Ir₂Ni₃ in R3̄m, rhombohedral | PET-OMat-S (machine-learned potential) | bulk modulus 242 GPa
AlAu₃CuGa₃Zr₄ in R3m, rhombohedral | r²SCAN | bulk modulus 126 GPa
Ge₂PdPt₃ in Pmc2₁, orthorhombic | PBEsol | bulk modulus 196 GPa
RuSeTeZr₆ in P6̄, hexagonal | HSE06 | bulk modulus 128 GPa